Cd5ZnSe3Te3 (Cm)
functional: HSE06@PBE
calculated widest gap near the Fermi level: 1.144 eV
calculated gap between filled and empty levels: 1.144 eV

AlCu, (100) film, about 11 Å thick, with titanium in place of the outermost aluminum
functional: LDA
density of states within about 0.2 eV of the Fermi level: 0.956 states/eV per atom
largest spin moment on one atom: 0.000 μB

Fe2CoPd (P4/mmm), (110) face, 3.9-Å-thick slab
functional: PBE
surface energy: 1.92 J/m²

ordered CuMnAs0.5Sb0.5 (P4mm)
functional: PBEsol
lattice constant a: 3.717 Å
lattice constant c: 6.490 Å